Computed values

- TiAlN2 [I41/amd], interstitial B, most stable site, B next to 3 N and 1 Al: r2SCAN meta-GGA B LVM energy (lowest of 3 modes, fixed host) 98 meV, B LVM energy (middle of 3 modes, fixed host) 100 meV, energy of the highest of the three local vibrational modes of B in a frozen host lattice 107 meV